Computed values

At the HSE06 on r²SCAN geometries level, a Ga atom (bonded to 4 O; 3.49 Å from the defect) at an O vacancy holding one H (charge +1; as H on metal; the missing O was bonded to 1 In, 1 Ga and 1 Zn; nearest metals Ga at 1.8 Å, Zn at 2.1 Å, In at 2.4 Å, Zn at 3.0 Å and Ga at 3.5 Å) in glassy InGaZnO4 (remark: such values missed their lab check; a learned potential made the glass; includes a lasting rearrangement of the glass) shows a ⁷¹Ga quadrupolar coupling constant C_Q of -15.4 MHz.